HSE06 run on AgNiTe2 (R-3m) finished: maximum absolute site-projected moment within Ni spheres = 1.13 μB
HSE06 run on CoCr3(PO4)6 (P1) finished: maximum absolute site-projected moment within Co spheres = 3.04 μB, maximum absolute site-projected moment within Cr spheres = 1.68 μB, maximum absolute site-projected moment within O spheres = 0.22 μB
HSE06 run on Yb₅Re₂O₁₂ (No. 12) finished: maximum absolute site-projected moment within Yb spheres = 0.98 μB, maximum absolute site-projected moment within Re spheres = 0.22 μB
HSE06 run on C26H30Cu2N4O10 (P-1) finished: maximum absolute site-projected moment within Cu spheres = 0.76 μB
HSE06 run on Ca₆Co₃RhO₁₂ (No. 2) finished: maximum absolute site-projected moment within Co spheres = 2.52 μB, maximum absolute site-projected moment within Rh spheres = 0.86 μB, maximum absolute site-projected moment within O spheres = 0.10 μB
HSE06 run on BaIn₂UBr₈ (No. 10) finished: maximum absolute site-projected moment within U spheres = 1.94 μB
HSE06 run on Pb₂MnReO₆ (No. 107) finished: maximum absolute site-projected moment within Mn spheres = 4.04 μB, maximum absolute site-projected moment within Re spheres = 0.35 μB
HSE06 run on Sr₂YF₈ (No. 2) finished: maximum absolute site-projected moment within F spheres = 0.57 μB
HSE06 run on Ag₅Br₈ (No. 12) finished: maximum absolute site-projected moment within Ag spheres = 0.27 μB, maximum absolute site-projected moment within Br spheres = 0.23 μB
HSE06 run on Hg₃VSe₂F₆ (No. 12) finished: maximum absolute site-projected moment within V spheres = 0.79 μB
HSE06 run on Bi6FeNb3O18 (P1) finished: maximum absolute site-projected moment within Fe spheres = 3.92 μB, maximum absolute site-projected moment within O spheres = 0.19 μB
HSE06 run on Ni₂CoV₂O₈ (No. 64) finished: maximum absolute site-projected moment within Co spheres = 2.60 μB, maximum absolute site-projected moment within Ni spheres = 1.70 μB
HSE06 run on AgPdPtO₄ (No. 74) finished: maximum absolute site-projected moment within Pd spheres = 0.55 μB, maximum absolute site-projected moment within O spheres = 0.15 μB
HSE06 run on Ba₂AgOsO₆ (No. 87) finished: maximum absolute site-projected moment within Os spheres = 0.42 μB
HSE06 run on Cs₂LiRuBr₆ (No. 164) finished: maximum absolute site-projected moment within Ru spheres = 0.82 μB
HSE06 run on La2Ti3VO10 (C222) finished: maximum absolute site-projected moment within V spheres = 1.96 μB, maximum absolute site-projected moment within Ti spheres = 0.16 μB